Calculated properties

crystal & case & functional & remark & stable charge across the gap of β-Ga2O3 [e] \\
\hline
F-decorated V_O near the interface between amorphous Al$_2$O$_3$ and the ($\bar{2}$01) face of β-Ga$_2$O$_3$ & at a depth of 3.3 Å inside the β-Ga$_2$O$_3$, measured from interface 1 & HSE & one site in one model; shallow levels aren't counted & 1 \\